First-principles data

Ru (P63/mmc), Ta-N pair (Ta on Ru's site and interstitial N), 96-site supercell, 2.05 Å apart, sharing 4 host neighbours, N beside 5 Ru / PBEsol on rescaled r²SCAN geometries (remark: not checked against measurements) / E_bind (> 0 attractive, < 0 repulsive): 0.565 eV
one Ga atom on free-standing monolayer 1H-MoS2 with O in place of both S atoms of one column / RPBE on r²SCAN+rVV10 geometries (remark: the same calculation in r2SCAN+rVV10 missed its lab check) / binding energy at the most stable site, relative to the free atom (positive = bound): 1.06 eV / energy at the top of the pass-through barrier, relative to the atom far from the sheet: 4.00 eV / ΔE at the most stable site, relative to an adatom on the defect-free sheet: -0.30 eV / transition-state energy for passing through the sheet, relative to an adatom on the pristine sheet: 4.75 eV
molybdenum (Im-3m, #229), Cl_Mo-H_i pair, separated by 3.29 Å, 1 host atom adjacent to both, 4 Mo around H, 108-site supercell / PBEsol on rescaled r²SCAN geometries (remark: not checked against measurements) / E_bind (> 0 attractive, < 0 repulsive): 0.049 eV
one Nb atom on free-standing monolayer 1H-MoS2 with Nb in place of one Mo / RPBE on r²SCAN+rVV10 geometries (remark: the same calculation in r2SCAN+rVV10 missed its lab check; a lower state that displaces an atom of the sheet isn't counted) / binding energy at the most stable site, relative to the free atom (positive = bound): 3.40 eV / ΔE at the most stable site, relative to an adatom on the defect-free sheet: -1.25 eV
ruthenium monoaluminide (Pm-3m, #221), Cu_Ru-C_i pair, CsCl-type structure, 108-site supercell, separation 2.25 Å, 4 shared host neighbours, C with 2 Al and 3 Ru neighbours / DFT (r2SCAN) (remark: not checked against measurements) / E_bind (> 0 attractive, < 0 repulsive): -0.359 eV
one vanadium atom on an unsupported 1T-phase PtS2 monolayer with one sulfur vacancy on the upper side / HSE06+rVV10 on r²SCAN+rVV10 geometries (remark: the same calculation in r2SCAN+rVV10 missed its lab check; a lower state that displaces an atom of the sheet isn't counted) / binding energy at the most stable site, relative to the free atom (positive = bound): 4.40 eV
copper (Fm-3m, #225), Co-S complex formed by replacing two Cu atoms with one Co and one S, separated by 3.59 Å, their lattice sites by 3.57 Å, 4 host atoms adjacent to both, 108-site supercell / PBEsol on rescaled r²SCAN geometries (remark: the same calculation in r2SCAN missed its lab check on indium's pairs in Cu and Ag) / E_bind (> 0 attractive, < 0 repulsive): -0.045 eV
NiAl (Pm-3m), Ru-O pair (Ru on Ni's site and O off-centre on a vacant Ni site), CsCl type structure, 108-site supercell, 4.91 Å apart, on lattice sites 4.05 Å apart, sharing no host neighbours, O beside 4 Al and 1 Ni / RPBE on rescaled r²SCAN geometries (remark: not checked against measurements; may include binding to the vacancy beside O) / E_bind (> 0 attractive, < 0 repulsive): 0.044 eV
single Si atom on free-standing monolayer 1H-WS2 with two S vacancies, one per face, as close together as possible / RPBE-D3(0) on r²SCAN+rVV10 geometries (remark: barely checked against measurements) / binding energy at the most stable site (relative to the free atom, positive if bound): 3.52 eV / energy of the deepest site relative to adsorption on the pristine sheet: -2.11 eV
one Se atom on free-standing graphene with a divacancy / HSE06-D3(BJ) on r²SCAN+rVV10 geometries (remark: barely checked against measurements) / binding energy at the most stable site (relative to the free atom, positive if bound): 5.16 eV
one Ca atom on free-standing monolayer 1H-WS2 with two neighbouring S vacancies in the upper face / rev-vdW-DF2 on r²SCAN+rVV10 geometries (remark: the same calculation in r2SCAN+rVV10 missed its lab check; at its deepest site the atom has taken the place of one S, which it pushed off) / binding energy at the most stable site, relative to the free atom (positive = bound): 3.50 eV / ΔE at the most stable site, relative to an adatom on the defect-free sheet: -2.64 eV
nickel monosilicide (Pnma, #62), defect pair of arsenic and off-center fluorine, each replacing one silicon atom,, MnP type, 96-site supercell, r = 2.76 Å (lattice-site distance 3.16 Å), 2 common host neighbours, F has 3 Ni nearest neighbours / RPBE on rescaled r²SCAN geometries (remark: not checked against measurements; may include binding to the vacancy beside F; the interaction reaches far, so further shells and periodic images may matter) / E_bind (> 0 attractive, < 0 repulsive): 0.157 eV
copper dialuminide (I4/mcm, #140), Ru_Cu-C_i pair, θ-phase, 96 lattice sites per supercell, pair distance 3.92 Å, sharing 1 host neighbour, C sitting next to 4 Al atoms / RPBE on rescaled r²SCAN geometries (remark: not checked against measurements; may not be converged with the k-mesh) / E_bind (> 0 attractive, < 0 repulsive): 0.073 eV
cobalt metal (Fm-3m, #225), interstitial C paired with interstitial N, pair at 4.97 Å in a cell of 108 lattice sites, no bridging host atoms, 6 Co in the first shell of C, 6 in that of N / DFT (r2SCAN) (remark: not checked against measurements; r2SCAN overstates cobalt's moment) / E_bind (> 0 attractive, < 0 repulsive): 0.060 eV
one Ga atom on a free-standing 1H-WSe2 sheet with an O impurity on one Se site of the upper surface / r²SCAN+rVV10 (remark: this method missed its lab check) / binding energy at the most stable site, relative to the free atom (positive = bound): 1.36 eV / energy at the top of the pass-through barrier, relative to the atom far from the sheet: 2.49 eV / energy change on moving one Ga atom from the bulk to its most stable site: 1.67 eV / transition-state energy of through-layer migration, bulk gallium as reference: 5.52 eV / ΔE at the most stable site, relative to an adatom on the defect-free sheet: -0.43 eV / transition-state energy for passing through the sheet, relative to an adatom on the pristine sheet: 3.41 eV
system of one C atom and a single unsupported 1H-WS2 sheet without defects / RPBE-D3(0) on r²SCAN+rVV10 geometries (remark: barely checked against measurements; a lower state that displaces an atom of the sheet isn't counted) / binding energy at the most stable site (relative to the free atom, positive if bound): 2.49 eV
one Zr atom on free-standing monolayer 1H-WS2 with two neighbouring empty S columns / r²SCAN+rVV10 (remark: this method missed its lab check; a lower state that displaces an atom of the sheet isn't counted) / binding energy at the most stable site, relative to the free atom (positive = bound): 6.40 eV / energy change on moving one Zr atom from the bulk to its most stable site: -0.44 eV / ΔE at the most stable site, relative to an adatom on the defect-free sheet: -4.18 eV
one Ga atom on a free-standing 1H-MoTe2 sheet with an O impurity on one Te site of the upper surface / HSE06+rVV10 on r²SCAN+rVV10 geometries (remark: the same calculation in r2SCAN+rVV10 missed its lab check) / binding energy at the most stable site, relative to the free atom (positive = bound): 2.46 eV / energy at the top of the pass-through barrier, relative to the atom far from the sheet: 0.19 eV / ΔE at the most stable site, relative to an adatom on the defect-free sheet: -0.82 eV / transition-state energy for passing through the sheet, relative to an adatom on the pristine sheet: 1.83 eV
one Y atom on a free-standing 1H-WS2 sheet with an O impurity on one S site of the upper surface / r²SCAN+rVV10 (remark: this method missed its lab check) / binding energy at the most stable site, relative to the free atom (positive = bound): 3.21 eV / energy at the top of the pass-through barrier, relative to the atom far from the sheet: 2.95 eV / energy change on moving one Y atom from the bulk to its most stable site: 1.13 eV / transition-state energy of through-layer migration, bulk yttrium as reference: 7.28 eV / ΔE at the most stable site, relative to an adatom on the defect-free sheet: -1.23 eV / transition-state energy for passing through the sheet, relative to an adatom on the pristine sheet: 4.93 eV
system of one P atom and a single unsupported 1H-WS2 sheet without defects / RPBE-D3(0) on r²SCAN+rVV10 geometries (remark: barely checked against measurements; a lower state that displaces an atom of the sheet isn't counted) / binding energy at the most stable site (relative to the free atom, positive if bound): 0.71 eV
isolated Sb atom on a suspended pristine 1T-ZrS2 monolayer / HSE06+rVV10 on r²SCAN+rVV10 geometries (remark: the same calculation in r2SCAN+rVV10 missed its lab check; may not be converged) / binding energy at the most stable site, relative to the free atom (positive = bound): 0.51 eV
individual H atom on a suspended single-layer h-BN membrane with an isolated boron monovacancy / RPBE-D3(0) on r²SCAN+rVV10 geometries (remark: barely checked against measurements) / binding energy at the most stable site (relative to the free atom, positive if bound): 4.90 eV / deepest-site energy with respect to half a H2 molecule: -2.62 eV / energy of the deepest site relative to adsorption on the pristine sheet: -4.85 eV
one Cl atom on free-standing monolayer 1H-WSe2 with one Se vacancy in the upper face / HSE06-D3(BJ) on r²SCAN+rVV10 geometries (remark: barely checked against measurements) / binding energy at the most stable site (relative to the free atom, positive if bound): 3.28 eV / deepest-site energy with respect to half a Cl2 molecule: -1.96 eV / energy of the deepest site relative to adsorption on the pristine sheet: -2.34 eV
system of one S atom and a single unsupported 1H-MoS2 sheet without defects / RPBE-D3(0) on r²SCAN+rVV10 geometries (remark: barely checked against measurements) / binding energy at the most stable site (relative to the free atom, positive if bound): 2.04 eV